- pristine Au(111), ordered monolayer of the thiol C8H18S (R-SH → RS* + ½ H2, R = octyl), surface density 3.92 molecules per nm², 2 in each cell: optB88-vdW on rev-vdW-DF2 geometries (remark: this kind of calculation missed its lab check; without the metal adatoms that real thiolates bind; such changes were mostly too negative; noisy by about 0.05 eV; without the herringbone reconstruction) work function shift relative to the uncoated surface -1.35 eV